DFT results

formula  system  method  remark  transition-state energy relative to the gas-phase molecule and pristine glass [eV]  transition-state energy above the molecule's lowest state beside the bond [eV]
amorphous GeSe₂ network  reaction Se-Se + HCl → Se-Cl + H-Se of one molecule with one Se-Se bond, representative site, Se–Se bond 2.35 Å, attacked Se bound to 1 Se and 1 Ge, leaving Se bound to 1 Se and 1 Ge at 96° to the bond  r2SCAN+rVV10  barely checked against measurements; a learned potential made the glass; other bonds change too; probably about 0.2 eV too low, to judge by coupled cluster on molecules; the highest of 2 saddles; the attacked bond doesn't fully break  1.32  1.57